Calculated properties

Q: What does r²SCAN give for tetragonal ScRh₂Sb in P4/mmm?
A: The colour CIELAB (L*) is 77, the colour CIELAB (a*) is -1, the colour CIELAB (b*) is 4 and the colour CIELAB (C*) is 4.

Q: What does r²SCAN give for tetragonal YInGe₂ in P4/mmm?
A: The colour CIELAB (L*) is 86, the colour CIELAB (a*) is 3, the colour CIELAB (b*) is 3 and the colour CIELAB (C*) is 4.

Task: estimate the r²SCAN result for hexagonal AcNiZn in P6̄m2.
Answer: colour CIELAB (L*) 84, colour CIELAB (a*) 3, colour CIELAB (b*) -3 and colour CIELAB (C*) 4

Q: What does r²SCAN give for monoclinic Sr₃Mg₂Sn₄ in C2/m?
A: The colour CIELAB (L*) is 76, the colour CIELAB (a*) is 0.00, the colour CIELAB (b*) is -3 and the colour CIELAB (C*) is 3.

Task: estimate the r²SCAN result for Sr2CaSn6 in C2/m.
Answer: colour CIELAB (L*) 81, colour CIELAB (a*) 0.00, colour CIELAB (b*) 1 and colour CIELAB (C*) 1

Task: estimate the r²SCAN result for Sc4PdZn2In in R-3m.
Answer: colour CIELAB (L*) 73, colour CIELAB (a*) 3, colour CIELAB (b*) 3 and colour CIELAB (C*) 4

Task: estimate the r²SCAN result for BaCaAl4 in P-3m1.
Answer: colour CIELAB (L*) 80, colour CIELAB (a*) 4, colour CIELAB (b*) -3 and colour CIELAB (C*) 5

Task: estimate the r²SCAN result for tetragonal Sr₂Ga₅Al₃ in P4̄m2.
Answer: colour CIELAB (L*) 82, colour CIELAB (a*) 0.00, colour CIELAB (b*) -3 and colour CIELAB (C*) 3

Q: What does r²SCAN give for tetragonal Ca₅Ge₃ in I4/mcm?
A: The colour CIELAB (L*) is 76, the colour CIELAB (a*) is -8, the colour CIELAB (b*) is -3 and the colour CIELAB (C*) is 9.

Q: What does r²SCAN give for trigonal Ti₄Sb₂AsP in P3̄m1?
A: The colour CIELAB (L*) is 74, the colour CIELAB (a*) is 0.00, the colour CIELAB (b*) is -2 and the colour CIELAB (C*) is 2.

Task: estimate the r²SCAN result for rhombohedral RuRh₂Pd in R3̄m.
Answer: colour CIELAB (L*) 91, colour CIELAB (a*) 0.00, colour CIELAB (b*) 3 and colour CIELAB (C*) 3

Q: What does r²SCAN give for monoclinic Cu₃Se₄ in C2/m?
A: The colour CIELAB (L*) is 76, the colour CIELAB (a*) is 3, the colour CIELAB (b*) is 19 and the colour CIELAB (C*) is 19.

Q: What does r²SCAN give for AmS in Fm-3m?
A: The colour CIELAB (L*) is 59, the colour CIELAB (a*) is 3, the colour CIELAB (b*) is 11 and the colour CIELAB (C*) is 11.

Task: estimate the r²SCAN result for Ta4NbCr in P4/mmm.
Answer: colour CIELAB (L*) 77, colour CIELAB (a*) -1, colour CIELAB (b*) 0.00 and colour CIELAB (C*) 1

Q: What does r²SCAN give for hexagonal LaAgIn in P6̄2m?
A: The colour CIELAB (L*) is 81, the colour CIELAB (a*) is -1, the colour CIELAB (b*) is 8 and the colour CIELAB (C*) is 8.

Task: estimate the r²SCAN result for hexagonal LuAuAl in P6̄2m.
Answer: colour CIELAB (L*) 79, colour CIELAB (a*) -1, colour CIELAB (b*) 7 and colour CIELAB (C*) 7